Calculated properties

Q: What does PBE0-D3(BJ) on r²SCAN+rVV10 geometries give for one H2O molecule in low-density amorphous SiO2 (at the migration bottleneck of one glass model, centred 3.12 Å from the nearest atom before gas insertion, tightest contact 2.25 Å from guest H to host O) (remark: not checked against measurements; the glass is a bond-switching model; a lower path may be missing)?
A: The percolation barrier for permeation through the glass, measured from the free gas is -0.26 eV and the percolation barrier for diffusion through the glass, measured from the deepest site is 0.18 eV.